Formula  Symmetry  Theory  Result
CsKCdBr4  P21/m  r2SCAN+rVV10  Cd–Br nearest-neighbor distance 2.58 Å; K–Br nearest-neighbor distance 3.26 Å; Cs–Br nearest-neighbor distance 3.50 Å
V13Cr3  Amm2  r2SCAN meta-GGA  smallest chromium–chromium separation d_min 2.52 Å; V–Cr nearest-neighbor distance 2.54 Å; smallest vanadium–vanadium separation d_min 2.56 Å
Cr2MnFe  Pmmm  r2SCAN meta-GGA  Cr–Fe nearest-neighbor distance 2.52 Å; Cr–Mn nearest-neighbor distance 2.52 Å
Tl2Pu2TiS6  C2/m  r2SCAN+rVV10  Ti–S nearest-neighbor distance 2.48 Å; Pu–S nearest-neighbor distance 2.75 Å; Tl–S nearest-neighbor distance 3.11 Å
Ra2Ca(BO3)2  C2/m  r2SCAN meta-GGA  B–O nearest-neighbor distance 1.39 Å; Ca–O nearest-neighbor distance 2.33 Å; Ra–O nearest-neighbor distance 2.84 Å
BaAu2SnBi  I-4m2  r2SCAN+rVV10  smallest gold–gold separation d_min 2.70 Å; Au–Bi nearest-neighbor distance 2.90 Å; Au–Sn nearest-neighbor distance 2.90 Å; Ba–Au nearest-neighbor distance 3.63 Å
CsAc2(IO6)(O2)  P2/m  r2SCAN meta-GGA  smallest oxygen–oxygen separation d_min 1.50 Å; I–O nearest-neighbor distance 1.87 Å; Ac–O nearest-neighbor distance 2.49 Å; Cs–O nearest-neighbor distance 3.14 Å
TiPtCu4  F-43m  r2SCAN meta-GGA  smallest copper–copper separation d_min 2.37 Å; Pt–Cu nearest-neighbor distance 2.79 Å; Ti–Cu nearest-neighbor distance 2.79 Å
Ca2PdCuP2  P-6m2  r2SCAN meta-GGA  Cu–P nearest-neighbor distance 2.33 Å; Pd–P nearest-neighbor distance 2.33 Å; Ca–Pd nearest-neighbor distance 3.09 Å
Y2Ga3  Fdd2  r2SCAN meta-GGA  smallest gallium–gallium separation d_min 2.66 Å; Y–Ga nearest-neighbor distance 3.00 Å
WPd9Zn2  P4/mmm  r2SCAN meta-GGA  Pd–Zn nearest-neighbor distance 2.69 Å; smallest palladium–palladium separation d_min 2.71 Å; W–Pd nearest-neighbor distance 2.71 Å
SrNi2RuGa4  R-3m  r2SCAN meta-GGA  Ni–Ga nearest-neighbor distance 2.46 Å; Ru–Ga nearest-neighbor distance 2.55 Å; Sr–Ga nearest-neighbor distance 3.21 Å
Na2TlInO4  P2/m  r2SCAN meta-GGA  In–O nearest-neighbor distance 2.21 Å; Tl–O nearest-neighbor distance 2.29 Å; Na–O nearest-neighbor distance 2.41 Å
AsO2  P-1  r2SCAN+rVV10  As–O nearest-neighbor distance 1.72 Å
BaGdCuO2(BO3)  P4bm  r2SCAN meta-GGA  B–O nearest-neighbor distance 1.38 Å; Cu–O nearest-neighbor distance 1.92 Å; Gd–O nearest-neighbor distance 2.43 Å; Ba–O nearest-neighbor distance 2.77 Å
Sr2CdTcO6  P-1  r2SCAN meta-GGA  Tc–O nearest-neighbor distance 1.88 Å; Cd–O nearest-neighbor distance 2.24 Å; Sr–O nearest-neighbor distance 2.51 Å
Sc4RuPd3  P4/mmm  r2SCAN meta-GGA  Sc–Ru nearest-neighbor distance 2.77 Å; Sc–Pd nearest-neighbor distance 2.83 Å
C16H20N2O  C2  r2SCAN+rVV10  H–N nearest-neighbor distance 1.01 Å; C–H nearest-neighbor distance 1.08 Å; C–O nearest-neighbor distance 1.24 Å; C–N nearest-neighbor distance 1.34 Å; smallest carbon–carbon separation d_min 1.38 Å
CoIr3  Cmmm  r2SCAN meta-GGA  Co–Ir nearest-neighbor distance 2.68 Å; smallest iridium–iridium separation d_min 2.68 Å
KMgInCl6  P-31c  r2SCAN+rVV10  Mg–Cl nearest-neighbor distance 2.50 Å; In–Cl nearest-neighbor distance 2.53 Å; K–Cl nearest-neighbor distance 3.08 Å
Pt  Im-3m  r2SCAN meta-GGA  smallest platinum–platinum separation d_min 2.72 Å
VWSb  I4/mmm  r2SCAN+rVV10  V–W nearest-neighbor distance 2.64 Å; V–Sb nearest-neighbor distance 2.81 Å
Cs4BiH  C2/c  r2SCAN+rVV10  Cs–H nearest-neighbor distance 3.12 Å; Cs–Bi nearest-neighbor distance 3.84 Å
Au6Zn2In  C2/m  r2SCAN meta-GGA  Au–Zn nearest-neighbor distance 2.56 Å; Au–In nearest-neighbor distance 2.88 Å